V2Gd2O7 in P-1 by HSE06 (remark: not the ground state) → theoretical energy separation between the highest filled and lowest empty states 2.366 eV, highest spin magnetic moment among all atomic sites 6.923 μB